First-principles data

At the r2SCAN+rVV10 level, tetragonal Ba₄PbS₅ (space group I4, #79) shows a shear elastic modulus of 24.9 GPa, an elastic modulus (E) of 63.0 GPa, a ν of 0.27, a calculated density of 4.83 g/cc, an inverse volume compressibility of 45.3 GPa and a universal elastic anisotropy index of 1.3.
According to DFT (r2SCAN), LaCuO3 (space group Pnma) has a calculated density of 7.24 g/cc.